Calculated properties

Y₂Pt(001) surface (No. 62), 17.4 Å thick film
functional: GGA-PBEsol
work function: 2.9 eV

TiPd₂Sn(100) surface (No. 139), 4.3 Å thick film
functional: GGA-PBEsol
surface energy: 1.5 J/m²

Hf2Ge (I4/mcm)
functional: HSE12s
density of states within about 0.4 eV of the Fermi level: 0.296 states/eV per atom

Se2S (P1), neutral Se vacancy (site 2 of 4), 36-atom cell, S-rich
functional: rev-vdW-DF2
formation energy: 0.5 eV

Co₂CuAl₃(110) surface (No. 123), 6.0 Å thick film
functional: GGA-PBEsol
remark: doubtful
net magnetic moment: 0.1 μB per atom

rhombohedral potassium niobate, Cd-on-Nb substitution (CdNb), 1/7 substitution
functional: AK13
net spin moment of the cell: 3.003 μB
largest spin moment on one atom: 0.451 μB

ZrS₂Br₂, free-standing 2D crystal
functional: HSE
lattice constant a: 6.831 Å
lattice constant b: 12.09 Å
height between the outermost atoms: 3.947 Å

Zr₆GaBi₂(101̄0) surface (No. 189), 19.9 Å thick film
functional: HSE
remark: doubtful: it includes the strain energy of another functional's geometry
surface energy: 1.5 J/m²

Sr₃Rh₄Zn₂(001) surface (No. 12), 8.3 Å thick film
functional: GGA-PBEsol
density of states within about 0.2 eV of the Fermi level: 1.013 states/eV per atom

ordered CdS₀.₅Te₀.₅ (No. 122)
functional: GGA-PBEsol
elastic constant C44: 22.97 GPa
Poisson's ratio (Hill average): 0.360
longitudinal speed of sound in a polycrystal: 3.605 km/s
transverse speed of sound in a polycrystal: 1.685 km/s
elastic Debye temperature: 183.6 K

BaSrPdAg (F-43m), Ni substituting for Ag, 1 in 8
functional: WC
density of states within about 0.4 eV of the Fermi level: 0.498 states/eV per atom

InGa₆Sb₇ (No. 8), neutral In on the Ga site (InGa) (site 5 of 6), 42-atom cell, chemical potentials of the pure elements
functional: r2SCAN+D3(BJ)
formation energy: 0.1 eV

Ba₂YSnO₆ (No. 225), C-on-O substitution (CO), dopant: C, 16.7%
functional: GGA-PBEsol
density of states within about 0.4 eV of the Fermi level: 0.452 states/eV per atom

UNi₄Zn (No. 216), Al-on-Ni substitution (AlNi), 1/16 substitution
functional: r²SCAN
density of states within about 0.4 eV of the Fermi level: 1.223 states/eV per atom

alpha-tungsten trioxide (No. 129)
functional: DD-r2SCANH
calculated widest gap near the Fermi level: 1.870 eV
calculated gap between filled and empty levels: 1.870 eV
measured: WO3 (P21/c): band gap 2.8 eV (approximate)

RaAs₂O₆(101̄1) surface (No. 162), 10.4 Å thick film
functional: HISS
calculated smallest direct gap: 5.794 eV